First-principles data

MVS run on Ba2IrAgN (barium iridium silver nitride) in P4/mmm finished: N(E) within ~0.4 eV of E_F = 0.385 states/eV per atom
DFT (r2SCAN) run on Pt3Cu in C2/m, neutral N interstitial, 36-atom cell, Pt-rich finished: defect formation enthalpy ΔH_f = 2.49 eV
DFT (PBEsol) run on KInP (potassium indium phosphide) in P-1 (remark: doubtful: it relaxed to a cell whose proportions differ from the given one's by over 8%) finished: electron effective mass = 0.22 m0
PET-OMat-S (machine-learned potential) run on Sc2RuGeSi in C2/m finished: heat of formation = -0.86 eV atom⁻¹
PET-MAD-S 1.6 (machine-learned potential) run on Ba4NaAgLi2Te4F4 in I-42m finished: Voigt–Reuss–Hill shear modulus = 20.91 GPa, VRH Young's modulus = 53.11 GPa, highest Γ-point phonon frequency of the simulation cell = 306.2 cm^-1, ΔH_mix relative to Ba2AgLiTe2F2 (P-4m2) and Ba2NaLiTe2F2 (P-4m2) = 1.918 meV per atom, Poisson's ratio (Voigt–Reuss–Hill average) = 0.270, longitudinal acoustic velocity (polycrystalline average) = 3.573 km/s
DFT (PBEsol) run on Sm2SbO2 in I4/mmm finished: theoretical electronic band gap = 0.00 eV
PET-OMat-S (machine-learned potential) run on MgCu2SiS2Se2 in Fmm2 finished: bulk elastic modulus = 67 GPa
DFT (PBEsol) run on RbTlI2 (rubidium thallium iodide) in R-3m (remark: doubtful: it relaxed to a cell whose proportions differ from the given one's by over 8%) finished: theoretical electronic band gap = 2.92 eV
hybrid DFT (HSE06) run on Zn3S2Te in Imm2, (010) surface plane, film thickness 11.9 Å finished: specific surface energy = 0.47 J/m²
BEEF-vdW run on Ti-Sn compound Ti2Sn in I4/mmm, (001) surface plane, film thickness 18.0 Å finished: specific surface energy = 2.65 J/m²
DFT (r2SCAN) run on wolframite-type gallium tantalate in P2/c, Ni on the Ta site (Ni_Ta), on 1 of 4 sublattice sites finished: lattice parameter along the a axis = 4.526 angstrom, cell parameter along the b axis = 5.524 angstrom, cell length c = 4.945 angstrom, mean dopant–neighbour distance over the 6 closest atoms = 1.892 angstrom, ΔV_atom/V_atom = -2.793 %
r²SCAN+rVV10 run on Sn2Ge2S3Se5 in Pm, sheet, 3 layers (remark: doubtful) finished: ionisation energy = 6.37 eV